DFT results

Compound & Symmetry & Method & ΔHf [eV per atom] & observed \\
\hline
Fe3Sb & Pm-3n, no. 223 & r2SCAN & 0.11 & - \\
calcium titanate & R-3c, no. 167 & HSE06 & -3.26 & CaTiO3 (perovskite, Pnma): formation enthalpy = -1658.5 kJ/mol (298 K) \\
bismuth ferrite & Cc, no. 9 & r2SCAN+U & -1.53 & - \\
AlGa3GeTe4 & P1, no. 1 & r2SCANh & -0.43 & - \\
Co4GaY & Cmmm, no. 65 & revTPSS & -0.23 & - \\
Br4I4In4LaTl & I-4, no. 82 & r2SCAN & -1.06 & - \\
CoHfTe & F-43m & r2SCAN & -0.30 & - \\
Al3As3SeZn & Pmn21, no. 31 & HSEsol & -0.64 & - \\
Cu5SnTh & Pnma, no. 62 & r2SCAN+rVV10 & -0.25 & - \\
AsNa3Te3 & P213, no. 198 & r2SCAN+rVV10 & -0.72 & - \\
Mg2ZnSe6 & P21/c & r2SCAN+rVV10 & -0.80 & - \\
MgAlF5 & Immm & r2SCAN & -3.81 & - \\